compound  space group  case  functional  remark  result
orthorhombic Au₅Ag₂Al intermetallic  Pbam, no. 55  -  DFT (r2SCAN)  -  density of states within about 0.4 eV of the Fermi level 0.244 states/eV per atom
hexagonal barium calcium selenide (BaCa₃Se₄)  P6₃/mmc, no. 194  neutral Ca self-interstitial, 48-atom cell, chemical potentials of the pure elements  SevenNet-l3i5 (machine-learned potential)  -  formation energy 1.9 eV
hexagonal Zr₂Fe₃Ni intermetallic  P6₃/mmc, no. 194  neutral Fe monovacancy, periodic cell with 36 atoms  BEEF-vdW  doubtful  density of states within about 0.4 eV of the Fermi level 1.020 states/eV per atom; spin polarisation near the Fermi level 2.98 %; net spin moment of the cell 1.307 μB; largest spin moment on one atom 1.666 μB
rhombohedral hafnium titanium vanadium nitride (Hf₂TiVN₄)  R3̄m, no. 166  O on the N site (next to 3 Hf and 3 V), x_O = 25%  PBEsol+DMFT  -  largest lasting moment of a d shell in the paramagnet 1.747 μB; largest instantaneous moment of a d shell 2.319 μB
monoclinic In₃BAs₂Sb₂(0 1 0)  Cm, no. 8  4.2 Å thick layer  DFT (r2SCAN)  -  ionization potential 5.1 eV
tetragonal magnesium lanthanum rhodium germanide (MgLa₂Rh₃Ge₄)  P4̄m2, no. 115  -  hybrid DFT (HSE06)  -  density of states within about 0.4 eV of the Fermi level 0.483 states/eV per atom
tetragonal Ti₂FeIr intermetallic  P4/mmm, no. 123  -  DFT-PBEsol  -  lowest optical phonon at the zone centre (negative if imaginary) 140.2 cm⁻¹
triclinic palladium cobalt nickel antimonide (Pd₂CoNiSb₈)  P1̄, no. 2  -  MACE-MPA-0 (machine-learned potential)  -  volume 22 Å³/atom
orthorhombic Pb₅STe₄  Immm, no. 71  -  hybrid DFT (HSE06)  -  computed band gap 1.0 eV
rhombohedral Pb₄GeTe₅(112̄0)  R3̄m, no. 166  6.7 Å thick layer  PET-OMAD-S (machine-learned potential)  -  surface energy 0.5 J/m2
PtNi₂ intermetallic  -  thin (001)-oriented layer, ≈11 Å thick, Ni → Fe substitution at the outermost Ni sites  hybrid DFT (HSE06)  doubtful: the cells may be in different spin or electronic states, so their differences needn't come from the stated change  magnetic moment 1.1 μB/atom
tetragonal Pt₂Sn intermetallic  I4/mmm, no. 139  Ni on the Pt site, 1 out of 16  DFT-PBEsol  -  density of states within about 0.4 eV of the Fermi level 0.388 states/eV per atom
GaAlS3  R32  neutral Al-on-Ga antisite, 40-atom cell  HSE12  -  computed widest gap near the Fermi level 2.760 eV; computed gap between filled and empty levels 2.760 eV
cubic PdGeTe  P2₁3, no. 198  neutral Ge-on-Pd antisite defect, periodic cell with 24 atoms  DFT (r2SCAN)  -  density of states within about 0.4 eV of the Fermi level 0.327 states/eV per atom
monoclinic YScGe₂O₇  C2, no. 5  neutral Ge monovacancy, periodic cell with 33 atoms  optPBE-vdW  -  net spin moment of the cell 4 μB; largest spin moment on one atom 0.785 μB
α-ruthenium tetraphosphide  -  Ge on the P site (next to 3 P and 1 Ru), 1 out of 24  DFT (r2SCAN)  -  lattice constant a 4.703 Å; lattice constant b 4.704 Å; lattice constant c 7.161 Å; mean distance from the doped site to its 4 nearest neighbours 2.360 Å; change in volume per atom 0.841 %
rhombohedral Au₂Cu₃ intermetallic  R3̄m, no. 166  (0001) face, 14.3 Å thick layer  hybrid DFT (HSE06)  -  work function 4.4 eV
tetragonal Ta₂Nb₂Ru intermetallic  I4/mmm, no. 139  (1 1 0) face, 6.8 Å thick layer  DFT (r2SCAN)  -  density of states within about 0.2 eV of the Fermi level 0.863 states/eV per atom
ScTiNi4Ga2  P-6m2  neutral Sc vacancy, 32-atom cell, from the pure elements  WC  doubtful: it includes the strain energy of another functional's geometry  formation energy 4.6 eV
triclinic LaAg₂Zn₁₀ intermetallic  P1̄, no. 2  neutral Zn monovacancy (next to 2 Ag, 1 La and 11 Zn), periodic cell with 26 atoms  DFT-PBEsol  doubtful  density of states within about 0.4 eV of the Fermi level 0.389 states/eV per atom
hexagonal Hf₃Zr₃In intermetallic  P6₃/m, no. 176  Ti on the Zr site, 1 out of 12  DFT (r2SCAN)  -  lattice constant a 8.402 Å; lattice constant c 5.118 Å; mean distance from the doped site to its 12 nearest neighbours 3.129 Å; change in volume per atom -0.915 %
triclinic Os₄Sb₄TeS₃  P1, no. 1  -  DFT-PBEsol  -  volume 19 Å³/atom
trigonal Nb₂Mo₂S₇Se  P3m1, no. 156  -  r2SCAN+D3(BJ)  -  density of states within about 0.4 eV of the Fermi level 0.353 states/eV per atom
hexagonal Ti₇Co₃ intermetallic  P6₃mc, no. 186  -  HSE12  -  density of states within about 0.4 eV of the Fermi level 0.732 states/eV per atom
monoclinic Mg₂PdAu₈ intermetallic  C2/m, no. 12  (0 0 1) face, 12.4 Å thick layer  r2SCAN+rVV10  -  work function 4.8 eV
tetragonal lead tin sulfide (Pb₄SnS₅)  I4/m, no. 87  (1 1 0) face, 19.7 Å thick layer  hybrid DFT (HSE06)  -  surface energy 0.2 J/m2
orthorhombic Cu₃NbS₂Te₂  Cmm2, no. 35  Bi on the Te site, 1 out of 8  DFT (r2SCAN)  -  lattice constant a 8.004 Å; lattice constant b 8.220 Å; lattice constant c 5.709 Å; mean distance from the doped site to its 4 nearest neighbours 2.723 Å; change in volume per atom -0.025 %
TeSe₂  -  free-standing 2D crystal  HSEsol  -  ionization potential 5.8 eV
hexagonal GdCd₃ intermetallic  P6₃/mmc, no. 194  (101̄0) face, 11.4 Å thick layer  DFT-PBEsol  -  magnetic moment 1.8 μB/atom
rhombohedral indium aluminum arsenide (In₇AlAs₈)  R3m, no. 160  -  DFT (r2SCAN)  -  lattice constant a 4.281 Å; lattice constant c 83.95 Å
AgCu7  P2/m  Cd substituting for Cu (site 5 of 5), 1 in 28  DFT (r2SCAN)  -  substitution energy 0.2 eV
tetragonal CdZn₂SeTe₂(1 0 0)  I4̄m2, no. 119  6.4 Å thick layer  hybrid DFT (HSE06)  -  ionization potential 5.7 eV